First-principles data

Compound & Space group & Case & Functional & Remark & Elastic stiffness coefficient c33 [GPa] & Elastic stiffness coefficient c44 [GPa] & Voigt-Reuss-Hill Poisson ratio ν_VRH & Longitudinal acoustic velocity (polycrystalline average) [km/s] & Polycrystalline shear wave velocity [km/s] & Debye temperature (elastic) [K] \\
\hline
Ti2NbAl5 & I4/mmm & - & PBEsol & - & 204.7 & 110.4 & 0.236 & 7.381 & 4.338 & 572.1 \\
Sc2ZrCo3 & P4/mmm & - & LDA & doubtful & 202.9 & 50.43 & 0.354 & 5.599 & 2.661 & 366.4 \\
Hf2Zr2C3O & R-3m & at 15 GPa & r2SCAN & - & 479.0 & 202.8 & 0.232 & 7.213 & 4.261 & 616.0 \\
Ca3Al3Ge2NbO14 & P321 & on the lattice of Ca3Al3Si2NbO14 & r2SCAN & - & 259.3 & 52.38 & 0.336 & 6.811 & 3.388 & 495.8 \\